1T-silicon ditelluride was studied in SCAN+rVV10, where its D(E) averaged from about 0.4 eV below to about 0.4 eV above EF equals 0.371 states/eV per atom.
Within PBEsol, Cd2Sn2P3Sb in C2 is found to have a ΔHf of -0.04 eV/atom.
A titanium dopant on a scandium site (site 1 of 2) in Sc3SiS2 in C2/m (1 in every 15 substituted) was studied in r2SCAN, where its substitution energy equals 1.44 eV.
TiTa4C4 in I4/m was studied in PBEsol+DMFT, where its largest screened d-shell local moment in the paramagnetic phase equals 0.192 μB.
Within r2SCAN, bcc elemental tantalum is found to have a lattice constant a of 3.306 Å. In experiments on it, a = 3.3 Å (cubic).
Within PBEsol, a rhenium dopant on a mercury site in cinnabar-type mercury(II) selenide (1 in every 12 substituted) is found to have a total magnetization of the cell of 1.088 μB and a largest on-site spin moment of 0.668 μB.
Within PBEsol, the neutral tellurium vacancy (site 4 of 4) in In7GaTe8 in C2 (vs. pure elements, 32 atoms/cell) is found to have an E_f of 1.44 eV.
the Hg2Zn3Se4Te(010) surface in R3m (d_slab = 6.3 Å) was studied in HSE06, where its electron affinity χ equals 3.99 eV.
Within r2SCAN, Au substituting for Zr in orthorhombic CaZrO3 in Pnma (1 in 8) is found to have a total magnetization of the cell of 1 μB and a largest on-site spin moment of 0.396 μB.
A (100) surface slab of MgPt2In (~8 Å slab cut parallel to {110} of the tetragonal parent structure, with Cd occupying the outermost In sites) was studied in MS-PBEl, where its E_vac − EF equals 4.17 eV.
Within GW (G0W0 from PBEsol), AgAl4InSe8 in P-42m is found to have a calculated bandgap of 1.75 eV.
Within vdW-DF2, neutral scandium on the zirconium site in ScZrSi in P4/nmm (vs. pure elements, 24 atoms/cell) (remark: doubtful: it includes the strain energy of another functional's geometry) is found to have an E_f of -0.09 eV.
the Mn2Co(001) surface in I41/amd (d_slab = 20.8 Å) was studied in PBEsol (remark: not the ground state; doubtful), where its E_vac − EF equals 4.58 eV.
Ni3PtTiSi3 in Cmm2 was studied in r2SCAN, where its calculated bandgap equals 0.00 eV.
the CaHfNi2(110) surface in P4/mmm (d_slab = 4.5 Å) was studied in r2SCAN, where its E_vac − EF equals 3.01 eV.
A lead dopant on a scandium site in thortveitite-type scandium digermanate (1 in every 6 substituted) was studied in PBEsol, where its total magnetization of the cell equals 0.999 μB and its largest on-site spin moment equals 0.182 μB.
Within HSE06, an antimony dopant on a tellurium site in AgHg2InTe4 in I-42m (1 in every 16 substituted) is found to have a calculated maximum bandgap in the neighbourhood of the Fermi energy of 0.308 eV and a calculated occupied-unoccupied gap of 0.000 eV.
Within PBEsol, the Ba2SrAg(11-20) surface in R3m (d_slab = 6.8 Å) is found to have an E_vac − EF of 2.56 eV.
A sheet of Hf4S7Se in Cm (2 layers) was studied in HSE06+D3(BJ), where its IP equals 6.76 eV.
A (110) surface slab of Cs2TlVF6 (roughly 13 angstroms thick) was studied in PBEsol, where its E_vac − EF equals 3.07 eV.
Within PBEsol, a neutral Pb vacancy (site 2 of 3) in Pb3SnS2Se2 in Pmm2 (32-atom cell, from the pure elements) is found to have an E_f of 1.95 eV.
An oxygen dopant on a nitrogen site in Hf3ZrN in Pm-3m (1 in every 8 substituted) was studied in r2SCAN+SOC, where its D(E) averaged from about 0.4 eV below to about 0.4 eV above EF equals 0.779 states/eV per atom.
Within PBEsol, InAl2NP2 in Imm2 is found to have an electron band mass of 0.16 m_e.
Within PBEsol, the TiNb3C2N2(100) surface in I4/mmm (d_slab = 4.4 Å) is found to have a γ_surf of 1.68 J/m^2.
HfZrSSe3 in Cm was studied in LDA, where its electron band mass equals 0.43 m_e.
Within r2SCAN, a neutral Y-on-Cu antisite in YScCu in I4mm (27-atom cell) is found to have a D(E) averaged from about 0.4 eV below to about 0.4 eV above EF of 1.044 states/eV per atom.
Cu8Ni4InSn3 in I4mm was studied in PET-OMat-S (machine-learned potential), where its S-wave velocity of the polycrystalline material equals 1.984 km s⁻¹ and its Debye temperature from elastic wave velocities equals 277.2 K.
the cobalt monosilicide(100) surface in Pnma (d_slab = 5.3 Å) was studied in r2SCAN, where its γ_surf equals 2.67 J/m^2.
The (11-20) surface of Na2Nb2Se3S in P3m1 (8.7 Å film) was studied in WC, where its IP equals 4.46 eV.
Within HSE06, the neutral scandium vacancy in ScPt5P in P4/mmm (supercell size: 28 atoms) is found to have a D(E) averaged from about 0.4 eV below to about 0.4 eV above EF of 0.262 states/eV per atom.
A neutral Cu interstitial in K4CdBr6 in R-3c (44-atom cell) was studied in r2SCAN+D3(BJ)-ATM, where its total magnetization of the cell equals 1 μB and its largest on-site spin moment equals 0.406 μB.
Within SG4, Sc5PtAu4 in P4/mmm is found to have a D(E) averaged from about 0.2 eV below to about 0.2 eV above EF of 0.717 states/eV per atom.